Calculated properties

crystal, symmetry, functional, result, experiment
CeCoB₄, "P4/mmm, no. 123", r²SCAN, density ρ 6.59 g/cm³; decomposition energy (negative if stable) -21 meV/atom; cohesive energy 6.17 eV atom⁻¹; N(EF) 0.57 per eV per atom, -
SrZr₂VN₅, "P6₃/mmc, no. 194", r²SCAN, density ρ 5.66 g/cm³; decomposition energy (negative if stable) 221 meV/atom; cohesive energy 5.96 eV atom⁻¹; N(EF) 0.13 per eV per atom, -
BaZrNbSe₅, "P1̄, no. 2", r²SCAN, density ρ 5.49 g/cm³; decomposition energy (negative if stable) 56 meV/atom; cohesive energy 4.89 eV atom⁻¹; N(EF) 0.18 per eV per atom, -
VPd5, Cmmm, r²SCAN, density ρ 11.00 g/cm³; decomposition energy (negative if stable) -9 meV/atom; cohesive energy 4.42 eV atom⁻¹; N(EF) 1.03 per eV per atom, -
Ga₂CrO₅, "C2/m, no. 12", r²SCAN+U, density ρ 5.59 g/cm³; decomposition energy (negative if stable) 22 meV/atom; N(EF) 0.05 per eV per atom, -
Cs₅Ag₅ZnAs₄, "P2/m, no. 10", r²SCAN+rVV10, density ρ 5.02 g/cm³; decomposition energy (negative if stable) 53 meV/atom; cohesive energy 2.63 eV atom⁻¹, -
Cu₂Mo₂O₅, "P1̄, no. 2", r²SCAN, density ρ 6.38 g/cm³; decomposition energy (negative if stable) 86 meV/atom; cohesive energy 5.25 eV atom⁻¹; N(EF) 0.28 per eV per atom, -
AuGe₂BO₆, "P1̄, no. 2", r²SCAN, density ρ 6.68 g/cm³; decomposition energy (negative if stable) 67 meV/atom; cohesive energy 5.11 eV atom⁻¹, -
SrRuO₅, "P6₄22, no. 181", r²SCAN, density ρ 3.75 g/cm³; decomposition energy (negative if stable) 53 meV/atom; cohesive energy 4.69 eV atom⁻¹, -
Sr₂VO₄F, "C2/c, no. 15", r²SCAN, density ρ 4.11 g/cm³; decomposition energy (negative if stable) 46 meV/atom; cohesive energy 5.87 eV atom⁻¹, -
Na2NiH6, Fm-3m, r²SCAN, density ρ 2.12 g/cm³; decomposition energy (negative if stable) -23 meV/atom; cohesive energy 2.56 eV atom⁻¹, -
CaVC, Pnma, r²SCAN, density ρ 3.04 g/cm³; decomposition energy (negative if stable) 395 meV/atom; cohesive energy 4.82 eV atom⁻¹; N(EF) 0.41 per eV per atom, -
Zn2Ti2O5, P2/m, r²SCAN+U, density ρ 4.88 g/cm³; decomposition energy (negative if stable) 276 meV/atom; N(EF) 0.20 per eV per atom, -
ringwoodite (Mg₂SiO₄), -, r²SCAN, density ρ 3.57 g/cm³; cohesive energy 5.80 eV atom⁻¹, "density = 3.56 g/cm³ (ringwoodite, calculated (X-ray) density, Mg end-member)"
Mn2Au3Sb3, C2/m, r²SCAN+rVV10, density ρ 10.54 g/cm³; decomposition energy (negative if stable) 76 meV/atom; cohesive energy 3.47 eV atom⁻¹; N(EF) 0.36 per eV per atom, -
Sc₂Pt₃Si₂, "Pbam, no. 55", r²SCAN, density ρ 10.82 g/cm³; decomposition energy (negative if stable) -35 meV/atom; cohesive energy 6.19 eV atom⁻¹; N(EF) 0.17 per eV per atom, -